Computed values

According to DFT-LDA, InO (indium monoxide) (space group P41212) has a m_h* (harmonic average over directions) of 8.359 m₀.
According to MGGAC, Ca4P2BrI (space group R-3m) has a m_h* (harmonic average over directions) of 0.858 m₀.
At the DFT-LDA level, CsScSSe (space group R3m) shows a m_h* (harmonic average over directions) of 0.411 m₀, a Voigt–Reuss–Hill shear modulus of 31.72 GPa, a modulus of elasticity (Hill average) of 79.44 GPa, a stiffness matrix element C11 of 91.73 GPa and a stiffness matrix element C12 of 27.61 GPa.
At the rVV10 level, C3H12AlN (space group R3m) (under 3 GPa pressure) (remark: doubtful) shows a m_h* (harmonic average over directions) of 2.160 m₀.